[HISS] terminal O atom attached to only one Hf near the a-HfO₂/monolayer WSe₂ heterointerface, a-HfO₂ side of interface 1, d = 1.3 Å (remark: one site in one model; the same calculation in HSE06 missed its lab check): CTL (+1/-1) referenced to the VBM of single-layer WSe₂ = 0.23 eV